Computed values

Task: estimate the LDA result for Te substituting for S (site 2 of 2) in a sheet of ZrS2I2 (1 in 12) (remark: doubtful: it includes the strain energy of another functional's geometry).
Answer: ΔE_sub 0.94 eV

Task: estimate the PBEsol result for La-site Lu in LaYIrZn intermetallic [F-43m] (1 out of 8).
Answer: ΔE_sub -0.55 eV

Task: estimate the LDA result for Mo-site As in 3R-molybdenum disulphide (1 out of 16) (remark: doubtful: it includes the strain energy of another functional's geometry).
Answer: ΔE_sub 5.45 eV

Task: estimate the PBEsol result for O-site Cl (site 1 of 2) in calcium vanadium oxide (Ca2VO3) [Immm] (1 out of 24).
Answer: ΔE_sub 4.62 eV

Task: estimate the PBEsol result for V substituting for W in W3Ru [Pm-3n] (1 in 24).
Answer: ΔE_sub -0.58 eV

Task: estimate the r²SCAN-L result for Nb-site Mn in rhombohedral potassium niobium oxide [R3m] (1 out of 7) (remark: doubtful: it includes the strain energy of another functional's geometry).
Answer: ΔE_sub 5.83 eV

Task: estimate the r2SCAN result for In substituting for Tl in Rb2NaTlF6 [Fm-3m] (1 in 4) (remark: doubtful).
Answer: ΔE_sub -3.39 eV

Q: What does rVV10 give for Se substituting for Te in PdTe [R-3m] (1 in 14)?
A: The ΔE_sub is 0.14 eV.